Sr3Cu3(PO4)4(1 0 0) slab (C2/c, monoclinic), O termination above Sr, from the bulk band edges | DFT (r2SCAN) | ionization potential 5.04 eV